cubic NiSi₂ [Fm-3m], point defect Co_Si, rich limits set by the pure elements or spontaneous vacancies, ignoring other compounds | RPBE on r2SCAN geometries (remark: not checked against measurements) | heat of solution of bulk cobalt at the Ni-rich limit: -0.46 eV | heat of solution of bulk cobalt at the Si-rich limit: 0.01 eV